First-principles data

1. bixbyite In2O3 (Ia-3), Ag on In's site, charge +1, spin 1/2, on the In site with 6 O at a mean 2.18 Å, about Ci symmetry, nucleus: In with 6 O at 2.12 to 2.26 Å, 3.34 Å from the atom with the most spin, mean of 2 alike: r²SCAN on HSE06 geometries quadrupolar coupling constant C$_{Q}$ of ¹¹⁵In 138 MHz, net unpaired spin inside the atomic Voronoi polyhedron 0.000 electrons